Calculated properties

1. cubic CaO₂ (Fm3̄m, #225): WC (remark: doubtful: it includes the strain energy of another functional's geometry) relative total energy (I4/mmm phase taken as zero) 664.5 meV atom⁻¹